HSE06 predicts that Pd₇Tl (#139) has a ΔE_f of -0.20 eV atom⁻¹.